HLE16 run on CuAgCdI4 (space group C2) finished: reciprocal of the direction-averaged inverse hole effective mass = 1.206 m0
LDA run on tetragonal Na2AgAsS4 (space group I-4) finished: reciprocal of the direction-averaged inverse hole effective mass = 1.272 m0
r2SCAN run on tetragonal BeGeSb2 (space group I-42d) (remark: doubtful: the gap is so narrow that the bands may be inverted) finished: reciprocal of the direction-averaged inverse hole effective mass = 0.139 m0
N12 run on tetragonal Cs2PtF4Cl2 (space group I4/mmm) finished: reciprocal of the direction-averaged inverse hole effective mass = 2.995 m0
HSE06 run on SrZnO2 (space group Pna21) (remark: doubtful) finished: reciprocal of the direction-averaged inverse hole effective mass = 6.200 m0
r2SCAN+D3(BJ) run on Te4O6Cl3F (space group P1) (remark: doubtful) finished: reciprocal of the direction-averaged inverse hole effective mass = 3.205 m0
LAK run on cubic KNa2P (space group Fm-3m) finished: reciprocal of the direction-averaged inverse hole effective mass = 0.470 m0
r2SCAN run on Si5Ge3N16 (space group P-1) finished: reciprocal of the direction-averaged inverse hole effective mass = 0.710 m0, mixing energy relative to SiN2 and GeN2 in the Pa-3 structure = 16.37 meV/atom
HISS run on tetragonal LaAgF4 (space group P4/mmm) (remark: doubtful) finished: reciprocal of the direction-averaged inverse hole effective mass = 8.126 m0
r2SCAN run on monoclinic CaNbVO6 (space group Cm) (remark: doubtful) finished: reciprocal of the direction-averaged inverse hole effective mass = 4.158 m0
r2SCAN run on orthorhombic SrScAgTe2Se (space group Cmc2_1) finished: reciprocal of the direction-averaged inverse hole effective mass = 0.356 m0, median energy of optical excitations = 4.070 eV, mixing energy relative to SrScAgTe3 and SrScAgSe3 in the Cmcm structure = 13.01 meV/atom
r2SCAN+D3(BJ) run on monoclinic Sc2AlN3 (space group P2_1/m) finished: reciprocal of the direction-averaged inverse hole effective mass = 0.436 m0
SOGGA11 run on cubic SrGa2O4 (space group Fd-3m) finished: reciprocal of the direction-averaged inverse hole effective mass = 3.271 m0
HSE06+D3 run on monoclinic HfPt3S8 (space group C2/m) (remark: doubtful: differences from other cells or methods may come from unequal k-meshes, smearings or other settings) finished: reciprocal of the direction-averaged inverse hole effective mass = 1.122 m0
optB88-vdW run on rhombohedral SbAt3 (space group R-3), two-dimensional crystal, layer count 1 finished: reciprocal of the direction-averaged inverse hole effective mass = 1.124 m0
LDA run on rhombohedral Tl2O (space group R-3m), two-dimensional crystal, number of layers: 4 (remark: doubtful) finished: reciprocal of the direction-averaged inverse hole effective mass = 0.172 m0
r2SCAN+D3(BJ) run on monoclinic Mg2SeIBr (space group C2/m) (remark: doubtful) finished: reciprocal of the direction-averaged inverse hole effective mass = 0.633 m0
WC run on Mo2SeTe3 (space group P2/m) finished: reciprocal of the direction-averaged inverse hole effective mass = 1.942 m0
PBEsol+D3 run on monoclinic Ga4AlN3P2 (space group C2) finished: reciprocal of the direction-averaged inverse hole effective mass = 0.337 m0
vdW-DF-cx run on orthorhombic CsKTe3 (space group Cmc2_1) finished: reciprocal of the direction-averaged inverse hole effective mass = 0.600 m0
HSE06 run on monoclinic Rb2ScSbTe4 (space group P2/m) (remark: doubtful) finished: reciprocal of the direction-averaged inverse hole effective mass = 0.594 m0
rSCAN run on BaPb3O4 (space group Pm) finished: reciprocal of the direction-averaged inverse hole effective mass = 1.001 m0
LDA run on trigonal Mg2PbF6 (space group P-31m) (remark: doubtful) finished: reciprocal of the direction-averaged inverse hole effective mass = 1.194 m0
r2SCAN run on rhombohedral Ba3LaY3O9 (space group R3) (remark: doubtful) finished: reciprocal of the direction-averaged inverse hole effective mass = 1.681 m0
r2SCAN+D3(BJ)+SOC run on monoclinic CsAsH (space group C2/m) finished: reciprocal of the direction-averaged inverse hole effective mass = 0.606 m0
PBEsol run on monoclinic Y2TaNbN4O2 (space group C2) finished: reciprocal of the direction-averaged inverse hole effective mass = 1.562 m0, Hill-averaged shear modulus GH = 90.35 GPa, VRH Young's modulus = 237.2 GPa, highest Γ-point phonon frequency of the simulation cell = 896.5 1/cm, mixing energy relative to YTaN2O and YNbN2O in the Ima2 structure = 1.081 meV/atom, Poisson's ratio (Voigt–Reuss–Hill average) = 0.313
MS-B86bl run on triclinic MoPt2Se2S3Te (space group P1) (remark: doubtful) finished: reciprocal of the direction-averaged inverse hole effective mass = 0.906 m0
r2SCAN run on monoclinic TlZnCl3 (space group C2/m) finished: reciprocal of the direction-averaged inverse hole effective mass = 1.241 m0
r2SCAN+rVV10 run on tetragonal Ba4PBiO (space group I4mm) finished: reciprocal of the direction-averaged inverse hole effective mass = 0.313 m0
r2SCAN run on K2Li4LuScSb4 (space group C2/m) finished: reciprocal of the direction-averaged inverse hole effective mass = 0.398 m0
r2SCAN run on cubic Zn6SnO8 (space group Fm-3m) finished: reciprocal of the direction-averaged inverse hole effective mass = 0.835 m0
PBEsol run on monoclinic Cs4Te5Se (space group Cm) finished: reciprocal of the direction-averaged inverse hole effective mass = 0.385 m0, mixing energy relative to Cs2Te3 and Cs2Se3 in the Cmc21 structure = 24.84 meV/atom